diamond cubic Si (Fd-3m, #227), Sb_Si–Te_Si center, charge 0, spin 1/2, about C3v symmetry, nucleus: Sb with 3 Si at 2.54 Å and 1 Te at 3.25 Å, part of the defect, 4.05 Å from the atom with the most spin / PBEsol on HSE06 geometries (remark: the cell is far too small for this state) / e²qQ/h for ¹²¹Sb 157 MHz / Voronoi spin population of the atom 0.008 electrons